crystal  theory  carbon-hydrogen distance in the activated complex (bond being broken) [Å]  H-O bond length in the transition state (forming bond) [Å]  abs(ν_imag) at the TS, rigid slab [cm⁻¹]  transition-state net Bader charge of the adsorbate [e]  change in forward activation energy on including zero-point energy [eV]
the reaction CH2CH(O)CCH* + O* → CHCCH(CH)O* + OH* on Rh(100)  rev-vdW-DF2  1.36  1.32  1545  -1.49  -0.15